Calculated properties

formula & symmetry & method & magnetic moment [μ_B/atom] \\
\hline
orthorhombic Ba1 Np2 O6 Sr1 & Cmmm, no. 65 & r2SCAN & 0.0 \\
rhombohedral Hg3 I4 Te1 & R3c, no. 161 & r2SCAN & 0.0 \\
tetragonal Mn1 Ni8 Sb1 & I41/a, no. 88 & PBE & 0.0 \\
orthorhombic Br1 In1 La2 Se4 & Pbam, no. 55 & r2SCAN & 0.0 \\